Simulation summary

An O atom (bonded to 2 In and 1 Ga; 3.15 Å from the defect) at an O vacancy holding one H (charge +1; as H on metal; the missing O was bonded to 1 In and 3 Zn; nearest metals Zn at 1.8 Å, Zn at 2.0 Å, In at 2.2 Å, Zn at 2.6 Å and Ga at 3.3 Å) in glassy InGaZnO4 was studied in DFT (r2SCAN) (remark: such values missed their lab check; a learned potential made the glass), where its ¹⁷O C_Q equals 5.63 MHz and its EFG tensor asymmetry equals 0.16.

The point defect Si_i in alpha-quartz silicon dioxide (space group No. 154) (charge +1, spin 1/2, about C1 symmetry, nucleus: O with 2 Si at 1.61 to 1.63 Å, 1.61 Å from the atom with the most spin) was studied in DD-PBE0 on HSE06 geometries (remark: the state is in doubt), where its ¹⁷O A_iso equals -7.60 MHz, its ¹⁷O dipolar hyperfine coupling T (A∥ = a_iso + 2T) equals -11.7 MHz, its nuclear quadrupole coupling constant of ¹⁷O equals -4.42 MHz and its N↑ − N↓ in the atom's Voronoi cell equals 0.067 electrons.